Simulation summary

GFN1-xTB (tight binding) run on InGaN2 (P-4m2), +2% uniaxial strain along [100] finished: average volume per atom = 14.9 Å3/atom